Simulation summary

Calculations on O on P's site next to Si on In's site in zinc-blende InP in F-43m (charge +2, Cs symmetry, local vibrational mode: the highest of 7 found about its light atoms, mainly a stretch of Si-O) with HSE06 at r²SCAN's lattice (remark: the defect has a further local mode, which wasn't calculated) yield a harmonic vibrational frequency (64-site supercell, single k-point) of 887 1/cm.
With a mean-field microkinetic model on RPBE//rev-vdW-DF2 (worse than guessing on published processes), we obtain for thermal ALD Ni from Ni(Me-amd)2 with successive HI and H2 exposures on Ni(111) (doses: 10 Pa for 2 s then 100 Pa for 10 s then 100 Pa for 10 s, with 5 s purges, Me-amd: N,N'-dimethylacetamidinate) (remark: this model missed its lab check; the model has no sink for the precursor's carbon, so any that stays limits growth; no growth of Ni; that may be false, as this functional puts deposition too far uphill) a net growth per cycle of nickel at a deposition temperature of 100 °C of 0.00 atoms/nm².
Calculations on outward diffusion of N at the Al-terminated θ-CuAl2(001) surface (the most weakly bound atom of an adsorbed layer of 9.6 N atoms/nm² (7 per cell), with the others left on the surface, from its most stable site 2.15 to 5 Å deep to that up to 2.15 Å deep) with RPBE on rescaled rev-vdW-DF2 geometries (remark: not checked against measurements; the layer reconstructs the surface, and other reconstructions may be lower; a whole plane shifted sideways, so it may depend on the slab's size; metastable, as a structure with another adatom moved lies lower; a lower minimum on the inner side makes the barrier from there higher; the saddle leads to a state with another adatom moved) yield an overall activation barrier E_a (not ZPE-corrected) of 1.08 eV.
Calculations on a free-standing (101) film of 6 cation layers cut from tetragonal (P42/nmc) ZrO2 (indexed on a 3.6 × 3.6 × 5.2 Å cell, bare, doped with 1 Be for Zr and 1 O vacancy per 45 Å² cell, dopants in the second cation layer) with one-shot HSE06 on r²SCAN+rVV10 orbitals and geometries (remark: not checked against measurements; the doped film is only metastable; the k-mesh can miss a band edge) yield an IE (dopant-side face) of 6.98 eV, an ionization energy (IE) on the side opposite the dopants of 7.90 eV, an electron affinity of the surface near the dopants of 1.52 eV, a far-side electron affinity of 2.44 eV and a calculated VBM–CBM gap (counting any surface states) of 5.46 eV.
Calculations on SiBr2I* → SiBrI* + Br* on the Mo/Si-terminated (110) surface of tetragonal MoSi2 with r²SCAN+rVV10//rev-vdW-DF2 (remark: the same calculation in rev-vdW-DF2 missed its lab check) yield an activation barrier relative to the adsorbed reactant of 0.09 eV.
Calculations on monoclinic HfO2 of space group P21/c doped with Gd at a 12.5% cation-site fraction and F at a 6.25% anion-site fraction (zero external stress, random alloy modelled by one Hf28Gd4O60F4 SQS) with HSE06 hybrid DFT yield a mean static dielectric constant at fixed strain of 16.6, a smallest principal component of the clamped static dielectric tensor of 14.5, an ε_2^S (static, ε_1^S ≤ ε_2^S ≤ ε_3^S, principal values) of 17.3 and a highest principal static k value at fixed strain of 18.2.
With r2SCAN meta-GGA, we obtain for the 108 O atoms in non-crystalline In-Ga oxide of metal composition In:Ga = 1:2 (quenched structure 5, no defects) (remark: such values missed their lab check; a learned potential made the glass) a mean abs(C_Q) of O-17 over all sites of 4.40 MHz, a mean absolute ¹⁷O quadrupolar coupling constant C_Q over the 82 sites coordinated by 3 metal atoms of 4.91 MHz and a mean absolute ¹⁷O quadrupolar coupling constant C_Q over the 25 sites coordinated by 4 metal atoms of 2.66 MHz.
With HSE06//r²SCAN+rVV10, we obtain for the reaction O(surface) + Cl2(g) → 2 Cl(surface) + 1/2 O2(g) on SiO2(0001) (α-quartz, initially bare, Si-O-Si terminated) after O → 2 Cl substitution at 2.8 sites/nm² (surface area of 1.44 nm² per cell) (remark: not checked against measurements; a rebuilt layer, which a real surface needn't reach) a mean energy change of the reaction on going from zero to this coverage of 0.45 eV.
With PBEsol + non-self-consistent spin-orbit coupling on rescaled r²SCAN geometries, we obtain for tetragonal W2N (ditungsten nitride) in I41/amd (remark: not checked against measurements) a bulk Sharvin conductance per unit area in the [110] direction at room temperature of 0.882 ×10¹⁵ S/m².
Calculations on a surface Ir atom (bonded to 9 Ir, and to C of the adsorbate; 1.1 Å below the adsorbate-free surface's top heavy atom) beside intact adsorbed CoCp(CO)2 on Ir(111), with a quarter layer of O in fcc hollows (2×2) (coverage 0.98 per nm²) with r²SCAN ΔSCF on r²SCAN+rVV10 geometries (remark: its lab check passed, but had no case like this; at best metastable, as a reacted form is lower; a bond of the surface opens) yield a binding energy offset of the iridium 4f7/2 photoemission peak from the substrate's own peak of 0.16 eV and an initial-state contribution to the Ir 4f7/2 core-level shift relative to the substrate peak of -0.06 eV.
Calculations on the O_i-O_i complex in monoclinic InGaZnO4 (indium gallium zinc oxide) in P2/m (cation-ordered structure, total magnetic moment 1 μB for q = +1 and 0 μB for q = 0) with r2SCAN meta-GGA (remark: one charge is never the lowest (negative U); the pair isn't bound at some charges; one charge would lose its carrier to a band; from an extrapolated curve; such values missed their lab check) yield a relaxation energy in charge state +1, from the equilibrium geometry of charge state 0 of 0.68 eV.
Calculations on the 10 non-hydroxyl O atoms (those within 4 Å of the defect) at interstitial H (charge -1; as a hydroxyl; nearest metals Zn at 2.2 Å, Zn at 2.3 Å, Zn at 2.4 Å, Zn at 2.5 Å and Zn at 2.8 Å) in amorphous Ga-Zn oxide (Ga:Zn = 1:1) with r2SCAN meta-GGA (remark: not checked against measurements; a learned potential made the glass; metals trap two of the electrons; includes a lasting rearrangement of the glass; without the cell's charged background, about 0.2 eV higher per unit of positive charge) yield an initial-state ⟨E_B(defect) − E_B(no defect)⟩ for the O 1s level of the same atoms of 0.00 eV.
Calculations on the HCHO* → HCO* + H* step on the (0001) facet of Ru precovered with 1.3 hfac per nm² (1.59 nm² cell, hfac: hexafluoroacetylacetonate) with r²SCAN+rVV10//rev-vdW-DF2 (remark: not checked against measurements) yield a reaction energy relative to isolated adsorbed species, without coadsorbate interactions of -0.44 eV.
Calculations on the ligand transfer Cl* + Hacac → acac* + HCl, which hands acac to a top Ga atom (originally bonded to 3 N and 2 Cl) on GaN(0001) with three Cl for every four top Ga atoms (surface area of 1.05 nm² per cell) with r²SCAN+rVV10 (remark: not checked against measurements; includes a rearrangement after desorption; other bonds change too; the polar slab has an unscreened field) yield an energy change on desorption of the gaseous product of -0.19 eV.
With r²SCAN+rVV10, we obtain for polar orthorhombic (Pca21) Hf0.75Zr0.25O2 with Ti on 6.25% of the cation sites (stress-free, one quasi-random Hf23Zr7Ti2O64 cell, lowest unconstrained path found for polarization reversal in 32 formula units) a cell volume per cation at the saddle point of 32.70 Å^3 and a calculated VBM–CBM gap (at the transition state) of 3.48 eV.
Calculations on lone Cs adatom on a suspended 1T-PtSe2 sheet, one layer thick, with a single Pt vacancy (at the saddle point for penetration through the sheet) with r²SCAN+rVV10 yield a sheet deformation energy of 2.72 eV.
Calculations on the gas-phase abstraction Ir(EtCp)(CO)2 + O → Ir(cyclo[C(CH2CH2)CHCHCHCH])(CO)2 + OH with PBE0-D3(BJ)//ωB97X-D3(BJ) (remark: the same calculation in ωB97M-V missed its lab check on transition metals' reaction enthalpies) yield a heat of reaction ΔH at 298 K of -13.3 kJ/mol.
Calculations on an O atom (bonded to 4 Zn; 2.52 Å from the defect) at an O vacancy (charge 0; the missing O was bonded to 3 Zn; nearest metals Zn at 1.6 Å, Zn at 1.7 Å, Zn at 2.1 Å, Zn at 3.0 Å and Zn at 3.0 Å) in amorphous In-Ga-Zn oxide (In:Ga:Zn = 1:1:4) with r2SCAN meta-GGA (remark: such values missed their lab check; a learned potential made the glass) yield a ¹⁷O C_Q of 1.72 MHz and an EFG asymmetry parameter η of 0.48.
With r2SCAN meta-GGA, we obtain for a Ga atom (bonded to 4 O; 2.43 Å from the defect) at an O vacancy holding two H (charge +2; as one H on metal and a hydroxyl; the missing O was bonded to 3 Ga; nearest metals Ga at 1.8 Å, Ga at 1.9 Å, Ga at 2.3 Å, Ga at 3.0 Å and Ga at 3.7 Å) in amorphous Ga2O3 (a-Ga2O3) (remark: not checked against measurements; a learned potential made the glass; without the cell's charged background, about 0.2 eV higher per unit of positive charge; with the core hole its sign may differ) an initial-state Ga 1s core-level binding energy shift relative to the Ga average in the defect-free film of 0.49 eV and a change in the atom's initial-state Ga 1s binding energy on introducing the defect of 0.59 eV.
Calculations on K on Mg's site in MgZnO2 in Pmc21 (an ordered alloy) with DD-RSH-CAM (remark: this method missed its lab check on levels) yield a no-phonon line energy for electron trapping by the defect in charge state 0 of 3.20 eV, an E_rel (e⁻ capture at q = 0) of 1.21 eV, a mean phonon energy of the q → q − 1 electron-capture transition with q = 0 of 49 meV, a lower bound to the Huang-Rhys S factor for electron capture at a centre in charge state 0 of 24.7, a classical energy barrier to non-radiative electron capture by the defect in charge state 0 of 0.81 eV and a peak photon energy emitted if electron capture by the 0 charge state is radiative of 1.99 eV.
Calculations on an O atom (bonded to 2 In and 1 Ga; 3.98 Å from the defect) at an O vacancy with one H 3.5 Å away (charge -1; as H on metal; the missing O was bonded to 2 In and 1 Ga; the metals nearest to the vacant site are In at 1.7 Å, In at 1.8 Å, In at 2.1 Å, In at 3.0 Å and In at 3.6 Å) in amorphous In-Ga-Zn oxide (In:Ga:Zn = 4:1:1) with r2SCAN meta-GGA (remark: such values missed their lab check; a learned potential made the glass; it may ionize in a larger cell; metals trap two of the electrons, and in HSE06 such forms are almost never as stable as charge +1) yield a ¹⁷O C_Q of 4.93 MHz and an EFG asymmetry parameter η of 0.32.
Calculations on an O atom (bonded to 2 In and 1 Zn; 3.57 Å from the defect) at an O vacancy holding one H (charge +1; as H on metal; the missing O was bonded to 2 In and 2 Zn; nearest metals Zn at 1.9 Å, In at 2.1 Å, In at 2.2 Å, Zn at 2.3 Å and Zn at 3.0 Å) in amorphous In-Zn oxide (In:Zn = 1:1) with HSE06 on r²SCAN geometries (remark: such values missed their lab check; a learned potential made the glass) yield a ¹⁷O C_Q of 5.01 MHz.
Calculations on acidic hydrolytic cleavage of the Ge-Ge linkage in the Ge cluster model Ge(GeH3)2(OH)-GeH3 with aqueous H3O⁺ (3 additional explicit water molecules, 1 M etchant, direct pathway without adduct formation) with B3LYP-D4/C-PCM (remark: this method missed its lab check; probably too high, as the hydronium must stay beside the bond; ωB97M-V's barriers for Ge and SiGe are far above those from measured etch rates) yield a G(top) − G(bottom) at 25 °C for the two points that set the ωB97M-V barrier of 163.3 kJ/mol.
With r2SCAN meta-GGA, we obtain for a substrate-free layer, 1.06 nm thick, parallel to the (100) plane of cubic TiN (titanium(III) nitride) in Fm-3m (slab of 5 atomic layers, ordered N adlayer (5.6 atoms/nm²) on the top surface) (remark: the adsorbed layer is unstable against desorbing as molecules) a density of states at the Fermi energy per conductor atom of 0.375 states/(eV atom).
With DD-r²SCAN, we obtain for Rh_Si in 3C-carborundum (net magnetization 1 μB (q = 0), 2 μB (q = -1)) (remark: such values missed their lab check) a relaxation energy in charge state 0, from the equilibrium geometry of charge state -1 of 0.29 eV, a S (q = 0, from the q = -1 geometry) of 4.1, a 1D effective phonon energy ħΩ, charge 0, 0/-1 CCD of 60 meV, a relaxation energy in charge state -1, from the equilibrium geometry of charge state 0 of 0.29 eV, a S (q = -1, from the q = 0 geometry) of 4.0 and a 1D effective phonon energy ħΩ, charge -1, 0/-1 CCD of 61 meV.
Calculations on wurtzite AlN co-doped with Mg (8.33% of cation sites) and Ti (8.33% of cation sites) ((0001)-oriented film at -1% biaxial strain, single Al40Mg4Ti4N48 special quasirandom structure, lowest unconstrained polarization-switching path found for 48 formula units) with r2SCAN meta-GGA (remark: not checked against measurements) yield a polarisation switching barrier of 79.9 meV per formula unit.
Calculations on Zr on Y's site next to Zr on Y's site in cubic Y2O3 in Ia-3 (charge 0, on the Y site with 6 O at 2.25 to 2.33 Å) with r2SCAN meta-GGA (remark: such values missed their lab check) yield an initial-state O 1s core-level shift ΔE_B with respect to the perfect crystal for the atom at 3.7 Å from the defect centre of -0.11 eV, an initial-state O 1s core-level shift ΔE_B with respect to the perfect crystal for the atom at 3.9 Å from the defect centre of 0.11 eV and an initial-state O 1s core-level shift ΔE_B with respect to the perfect crystal for the atom at 4.4 Å from the defect centre of -0.35 eV.
With r²SCAN ΔSCF on HSE06 geometries, we obtain for an O atom (bonded to 1 H at 0.98 Å and 3 In at 2.27 to 2.30 Å; bonded to the added H; 2.8 Å into the bixbyite In2O3 from the interface) at Hf on In's site with added H (charge +2; 3.6 Å into the bixbyite In2O3 from the interface) in a stack of amorphous Al2O3 film on bixbyite-phase In2O3(001) (remark: atoms' shifts narrowly missed their lab check; one small model of the interface) an O 1s chemical shift relative to the same atom in the absence of the defect of 2.49 eV.
Calculations on the reaction Sn* + 4 F* + 3 Si(CH3)3(OCH3)(g) → Sn vacancy + SnF(OCH3)3(g) + 3 SiF(CH3)3(g) at a top Sn atom (originally bonded to 6 F) on SnF4(001) (1.65 nm² cell) with rev-vdW-DF2//r²SCAN+rVV10 (remark: r2SCAN+rVV10 missed its lab check on which materials etch) yield an overall reaction energy per removed atom of 2.50 eV.
Calculations on Ag on one Si site 5.1 Å below the Si-terminated C49-TiSi2(021) surface (axes a < c < b) with BEEF-vdW on rescaled rev-vdW-DF2 geometries (remark: the same calculation in rev-vdW-DF2 missed its lab check on pure metals; the real surface would probably be partly covered by its own adatoms) yield a substitution energy of Ag for Si relative to bulk Ag and bulk Si of 1.53 eV.
Calculations on the gas-phase ligand-exchange reaction Hf(N(CH3)2)4 + Al(CH3)3 → Hf(N(CH3)2)3(CH3) + Al(N(CH3)2)(CH3)2 with ωB97X-D3(BJ) yield a change in entropy from reactants to products at 298 K and 1 bar of -6.9 J/(mol K) and a reaction zero-point energy change ΔE_ZPE of 4.2 kJ/mol.
With r²SCAN+rVV10, we obtain for the band of the bend of CH bonded to two C (mixed with the bend of CH bonded to two C and Ru; bend of CH bonded to Al and two C; the 2nd highest in wavenumber of 6 such; one mode per cell) at the reacting site after the step RuCp2 → Ru(C5H5)* + C5H5* on uncovered (111) face of aluminum (in-plane cell area of 1.1 nm²) (remark: not checked against measurements; the product may have lower forms) an IR band intensity per simulation cell (electric field along the surface normal) of 0.0 km/mol.